DFT results

Task: estimate the GGA-PBEsol result for the silicon-containing Σ = 13 (510)[001] symmetrical tilt boundary in body-centred cubic W (areal solute density 1.3 atoms/nm²) (remark: the same calculation in r2SCAN missed its lab check).
Answer: most negative segregation energy among the sites, from the most stable site in bulk W (negative = attractive) -1.79 eV